Calculated properties

Calculations on the initial uptake of HfCl4 after the inhibitor acetic acid (100 Pa; a full layer wherever it stays) on model Mo native-oxide surface (amorphous MoO3, 4.1 OH sites/nm²) with respect to amorphous SiO2 (4.1 OH sites/nm²) (gas-phase precursor at a pressure of 10 Pa) with transition-state theory on r²SCAN+rVV10 (no better than guessing on published processes) (remark: this method missed its lab check on sticking probabilities; first steps on ideal surfaces, not a film's selectivity; one patch of a glass that a learned potential made; the limits are for a further step that takes 1 s or no time; the slab has a lower form; this approach missed its lab check on selectivity; uptake on SiO2 may be too low; uptake on oxidised Mo is rough) yield a lower bound on log10 of the oxidized Mo:SiO2 uptake-rate ratio at 150 °C of -2.8, a lower bound on log10 of the oxidized Mo:SiO2 uptake-rate ratio at 250 °C of -2.8, a log10 of the oxidized-Mo/SiO2 uptake rate ratio, upper limit, at 150 °C of 2.5 and a log10 of the oxidized-Mo/SiO2 uptake rate ratio, upper limit, at 250 °C of 2.7.